tetragonal HZO (I-4m2, #119) by HSE06@PBE => calculated band gap 5.97 eV